Task: estimate the PBE+D3(BJ) result for Mo4S7Se (Pm) (+1.5% uniaxial strain along [010]).
Answer: a 5.458 angstrom, unit-cell edge length b 3.211 angstrom, unit-cell parameter c 12.15 angstrom, density 5.360 g/cm³, mean nearest-neighbour (NN) spacing 2.405 angstrom and smallest first-neighbour distance of selenium 2.518 angstrom

Q: What does PBEsol give for YAl2N3 (Immm)?
A: The calculated min. direct gap is 1.970 eV.

Q: What does PBEsol give for Hf4AlN3 (P6_3/mmc)?
A: The mean density of states in a window of roughly ±0.4 eV centred on EF is 0.231 states/eV per atom.

Q: What does r2SCAN give for Ca3BN2Br3 (R32) (+3% biaxial strain in the (0001) plane, other dimensions held) (remark: doubtful)?
A: The hole effective mass (harmonic mean over directions) is 4.173 m_e.

When CoNi (Fm-3m) at ambient pressure is measured, the saturation moment per atom is 1.2 μB (extrapolated to 0 K and infinite field, magnetic induction).
Q: What does rev-vdW-DF2 give for L10 CoNi (P4/mmm) (at 15 GPa)?
A: The magnetic moment is 1.10 μ_B/atom.

Q: What does PBEsol give for HfZrO4 (P-4m2) (+3% biaxial strain in the (001) plane)?
A: The εzz (z normal to the (001) plane) is -1.042 %.

Task: estimate the LDA result for ZrMoPBr (Pmm2).
Answer: cell volume per atom 18.7 Å³ per atom

Task: estimate the PBE+D3(BJ) result for Co5SbO12 (C2/m) (+2.25% shear strain between [010] and [001]).
Answer: mean density of states in a window of roughly ±0.4 eV centred on EF 0.619 states/eV per atom, spin polarization near the Fermi level -68.59 %, highest spin magnetic moment among all atomic sites 0.678 μ_B, E(ε) − E(0) 0.217 meV/atom and shearing stress (τ) 0.285 GPa

Task: estimate the PBEsol result for Li8GeO6 (R-3) (+0.8% biaxial strain in the (0001) plane).
Answer: a 5.374 angstrom, unit-cell parameter c 14.62 angstrom, density 3.055 g/cm³, mean nearest-neighbour (NN) spacing 1.926 angstrom, smallest first-neighbour distance of germanium 1.961 angstrom and longest Ge bond length in the first coordination shell 1.961 angstrom

Task: estimate the PBE result for CuAu-ordered AlGaAs2 (P-4m2) (-1.5% biaxial strain in the (110) plane).
Answer: cell volume per atom 23.3 Å³ per atom

Q: What does PET-OMat-S (machine-learned potential) give for CdHgSTe (P3m1)?
A: The C44 is 6.37 GPa, the Hill-averaged Poisson ratio is 0.403, the speed of sound (longitudinal, polycrystalline) is 2.834 km/s, the polycrystalline transverse sound velocity is 1.141 km/s and the elastic-constant Debye temperature TD is 121.8 K.

Q: What does WC give for GdPt3 (Pm-3m) (on the lattice of GdIr3)?
A: The mean density of states in a window of roughly ±0.2 eV centred on EF is 0.623 states/eV per atom, the ⟨vF⟩ is 4.387 10⁵ m/s, the spin polarization near the Fermi level is -3.12 % and the highest spin magnetic moment among all atomic sites is 6.927 μ_B.

Q: What does PBEsol give for NaAuBr2 (R-3m) (at 1 GPa)?
A: The cell volume per atom is 23.7 Å³ per atom.

Task: estimate the PBE result for Ti2Nb3C2N3 (Amm2).
Answer: cell volume per atom 10.8 Å³ per atom

Q: What does MACE-MPA-0 (machine-learned potential) give for Zr3Ti4N7 (R3m)?
A: The cell volume per atom is 10.7 Å³ per atom.

Q: What does LDA give for Ce3Ga (Pm-3m) (at 1 GPa)?
A: The wavenumber of the lowest-lying optical phonon at the Brillouin zone centre (negative if imaginary) is 40.52 cm-1.